r²SCAN, of the electrons alone gives LiI3·2H2O [P1] a birefringence δ of 0.897 and a refractive index n of 2.053.

r²SCAN, of the electrons alone predicts that RbVCl6 [R-3] has a birefringence δ of 0.092 and a refractive index n of 2.296.

r²SCAN, of the electrons alone, at long wavelengths gives LiBaP [P-6m2] a birefringence δ of 0.403 and a refractive index n of 2.776.

r²SCAN, of the electrons alone, at long wavelengths gives NaBBr4 [Cmcm] a birefringence δ of 0.048 and a refractive index n of 1.728.

r²SCAN, of the electrons alone, at long wavelengths gives β-Pb3(PO4)2 [R-3m] a birefringence δ of 0.026 and a refractive index n of 2.080. Measurements on Pb3(PO4)2 (hexagonal) find a refractive index of 1.95 (at 589 nm).

r²SCAN, of the electrons alone, at long wavelengths predicts that K2SeBr2Cl4 [I4/m] has a birefringence δ of 0.135 and a refractive index n of 1.948.

r²SCAN, of the electrons alone, at long wavelengths gives Bi2TeSeS [R3m] a birefringence δ of 0.971 and a refractive index n of 4.067.

r²SCAN, of the electrons alone, at long wavelengths gives LiMgZn3P3 [Cm] a birefringence δ of 0.016 and a refractive index n of 3.014.

r²SCAN, of the electrons alone, at long wavelengths predicts that K4BeP2 [R-3m] has a birefringence δ of 0.199 and a refractive index n of 1.994.

r²SCAN, of the electrons alone, at long wavelengths predicts that RbCl3 [R-3m] has a birefringence δ of 0.678 and a refractive index n of 1.812.

r²SCAN, of the electrons alone, at long wavelengths predicts that BiCdO2I [P2_1/m] has a birefringence δ of 0.129 and a refractive index n of 2.287.

r²SCAN, of the electrons alone gives CdCl [Immm] a birefringence δ of 0.210 and a refractive index n of 2.070.